Co2AsS3 (P21) was studied in DFT (r2SCAN), where its net spin moment equals 0.17 Bohr magnetons per atom. Within DFT (r2SCAN), silver disilicate (Ag6Si2O7) (P2/c, #13) is found to have a net spin moment of 0.00 Bohr magnetons per atom. Within DFT (r2SCAN), CsKLaNbO5 (P4/nmm, #129) is found to have a net spin moment of 0.00 Bohr magnetons per atom. LiTl2FeCl6 (R-3m) was studied in r2SCAN+U+rVV10, where its net spin moment equals 0.00 Bohr magnetons per atom. Within DFT (r2SCAN), Mn2Fe5Cu (P4/mmm) (remark: the magnetic order is undecided) is found to have a net spin moment of 0.00 Bohr magnetons per atom. Al2CaPd3 (P6/mmm, #191) was studied in DFT (r2SCAN), where its net spin moment equals 0.00 Bohr magnetons per atom. PF3·H2O (P2_1, #4) was studied in r2SCAN+rVV10, where its net spin moment equals 0.00 Bohr magnetons per atom. Na2Cr3Si2O8 (P4) was studied in r2SCAN+U (remark: the magnetic order is undecided), where its net spin moment equals 0.27 Bohr magnetons per atom. Na2LiSn (P63/mmc) was studied in DFT (r2SCAN) (remark: the magnetic order is undecided), where its net spin moment equals 0.05 Bohr magnetons per atom. CrNb2O6 (P4_2/mnm, #136) was studied in DFT (PBE), where its net spin moment equals 0.00 Bohr magnetons per atom. Within r2SCAN+rVV10, HOYb (F-43m, #216) is found to have a net spin moment of 0.00 Bohr magnetons per atom. CuKSe (P6_3/mmc, #194) was studied in r2SCANh, where its net spin moment equals 0.00 Bohr magnetons per atom. Within DFT (r2SCAN), cesium trichlorovanadate(II) (CsVCl3) (P6_3/mmc, #194) is found to have a net spin moment of 0.00 Bohr magnetons per atom. Within DFT (r2SCAN), sodium vanadium trioxide (NaVO3) (R3c, #161) is found to have a net spin moment of 0.00 Bohr magnetons per atom. Within DFT (r2SCAN), F4InNa (P2_1/c, #14) is found to have a net spin moment of 0.00 Bohr magnetons per atom. Within DFT (r2SCAN), Mg2PN3 (Cmc21) is found to have a net spin moment of 0.00 Bohr magnetons per atom.